First-principles data

When the reaction Ru(Me-amd)2(CO)2* → Ru(Me-amd)(CO)2* + Me-amd* on Ru(0001) precovered with 5.0 H per nm² (1.59 nm² cell, Me-amd: N,N'-dimethylacetamidinate) is calculated with RPBE//rev-vdW-DF2 (remark: the search may have missed a lower arrangement of the layer; DFT didn't follow the whole path), the activation energy (E_a) relative to the adsorbed reactant state is 0.12 eV and the saddle-point energy with respect to the gaseous reactant is 0.03 eV.

When MoO₂Br₂(ads) → MoOBr₂(ads) + O(ads) on Mo(110) at a Br precoverage of 5.3 nm⁻² (cell cross-section 1.12 nm^2) is calculated with r2SCAN+rVV10//rev-vdW-DF2 (remark: the same calculation in rev-vdW-DF2 missed its lab check on clean surfaces' barriers; the layer rearranges into a higher form than its reference, and a lower one may exist; the saddle has no imaginary mode on a rigid slab), the activation energy (E_a) relative to the adsorbed reactant state is 0.16 eV.